Pca2_1 HfO2 (101) slab in vacuum (12 cation layers), polar axis along c, 3 H2O adsorbed on each surface and 1 H⁺ transferred from the positive to the negative surface per 36 Å² cell by one-shot HSE06 on r2SCAN+rVV10 orbitals and geometries (remark: not checked against measurements) → γ_surf (mean of both faces, relative to the crystal and free H2O at 0 K) -0.06 J/m2, energy with respect to the bulk monoclinic (P21/c) phase and isolated H2O at 0 K 60.0 meV per cation, bulk energy of the parent phase with respect to monoclinic P21/c bulk 71.9 meV per cation, reaction energy ΔE_rxn for H2O uptake (per cell, bare-film reference, negative if downhill) -9.611 eV
a free-standing (-101) film of 8 cation layers cut from monoclinic (P21/c) ZrO2, with 3 H2O taken up on each face per 35 Å² cell by PBEsol on r2SCAN+rVV10 geometries (remark: the same calculation in r2SCAN+rVV10 missed its lab check) → γ_surf (mean of both faces, relative to the crystal and free H2O at 0 K) -0.36 J/m2, adsorption energy per H2O relative to the bare film (negative if favorable) -1.256 eV
t-Hf0.5Zr0.5O2 (001) slab in vacuum (P42/nmc, 6 cation layers), indexed on a 3.6 × 3.6 × 5.2 Å cell, Hf and Zr in alternate planes, at +1.5% biaxial strain, bare, held to its symmetry by HSE06 on r2SCAN+rVV10 geometries (remark: not checked against measurements; keeps its phase only while its symmetry is held) → γ_surf (mean of both faces, relative to the equally strained crystal) 1.30 J/m2, energy relative to the unstrained bulk monoclinic (P21/c) phase 514.2 meV per cation, unsigned vacuum potential jump ΔV_vac between opposite faces 0.00 eV